DFT results

triclinic ZnTlAlSeS<sub>2</sub>Te (P1, No. 1) by PET-OMat-S (machine-learned potential) => incompressibility 31 GPa
cubic BaSiF<sub>6</sub> (barium silicofluoride) (Fm-3m, No. 225) by mTASK => electron band mass 2.20 m₀
tetragonal SrAgIrGe<sub>2</sub> (I-4m2, No. 119) by DFT-PBEsol => formation enthalpy -0.39 eV/atom
Mg3RhCd2 (P4/mmm) by DFT-r2SCAN => formation enthalpy -0.29 eV/atom
orthorhombic Ag<sub>2</sub>CdSnS<sub>2</sub>Se<sub>2</sub> (Fmm2, No. 42) by DFT-r2SCAN => atomic volume 26.2 Å³ per atom
tetragonal SrHN (I4mm, No. 107) by PET-OMAD-S+D3(BJ) (machine-learned potential) => atomic volume 13.4 Å³ per atom
HgCd3O4 (Pmmm), +1.5% uniaxial strain along [010] by DFT-PBEsol => lowest optical-branch frequency at the BZ center (negative for an imaginary mode) 72.22 cm-1
AgCuAl (Fmmm) by SevenNet-0 (machine-learned potential) => formation enthalpy -0.09 eV/atom
BiMoN3 (Cmcm), on the lattice of YMoN3 by DFT-r2SCAN (remark: without LO-TO splitting) => highest optical phonon frequency at Γ 912 cm-1
triclinic BaSrAl<sub>4</sub>O<sub>8</sub> (P1, No. 1) by DFT-PBEsol => formation enthalpy -3.07 eV/atom
tetragonal TiSiO<sub>4</sub> (titanium orthosilicate) (I4<sub>1</sub>/a, No. 88) by DFT-PBEsol (remark: without LO-TO splitting) => highest optical phonon frequency at Γ 890 cm-1
orthorhombic Y<sub>4</sub>HfZrP<sub>6</sub> (Cmmm, No. 65) by PET-OMat-S (machine-learned potential) => incompressibility 99 GPa
CSi3 (P-4m2) by DFT-r2SCAN => atomic volume 14.7 Å³ per atom
BaPtH2 (R-3m) by DFT-HSE06 => formation enthalpy -0.71 eV/atom
monoclinic H<sub>4</sub>SnP<sub>2</sub>F<sub>2</sub> (C2/m, No. 12) by HSE06+D3(BJ) => lowest optical-branch frequency at the BZ center (negative for an imaginary mode) 70.49 cm-1
Mg4SiGeO8 (P3m1) by r2SCAN+D3(BJ)-ATM => calculated band gap E<sub>g</sub> 4.85 eV
orthorhombic BiSbO<sub>4</sub> (bismuth antimonate) (Cmc2<sub>1</sub>, No. 36) by DFT-HSE06 => calculated E<sub>g</sub>^dir 4.234 eV
tetragonal Ga<sub>2</sub>PN (P4/mmm, No. 123), (001)-plane biaxial strain: +2.4%, cell clamped out of plane by DFT-HSE06 => lowest optical-branch frequency at the BZ center (negative for an imaginary mode) -288.4 cm-1
monoclinic Y<sub>3</sub>PSe<sub>2</sub> (C2/m, No. 12) by DFT-PBEsol => atomic volume 22.7 Å³ per atom
Mg2CdTi3Ru3Ir3 (Imm2) by DFT-PBEsol => calculated band gap E<sub>g</sub> 0.00 eV
cubic SrCaAgSb (F-43m, No. 216) by mBJ => calculated E<sub>g</sub>^dir 0.352 eV
tetragonal SrPtPdGa<sub>2</sub> (I-4m2, No. 119) by DFT-r2SCAN => atomic volume 20.0 Å³ per atom
hexagonal LaAuSn (P6<sub>3</sub>mc, No. 186), under biaxial strain of +1% in the (0001) plane by OFR2 (remark: doubtful: the average over energy may be far from the value at the Fermi level itself, and can even change the other way) => density of states N(E) averaged over approximately E<sub>F</sub> ± 0.2 eV 0.211 states/eV per atom
monoclinic Na<sub>2</sub>HfBr<sub>6</sub> (C2/m, No. 12) by DFT-HSE06 => calculated band gap E<sub>g</sub> 4.20 eV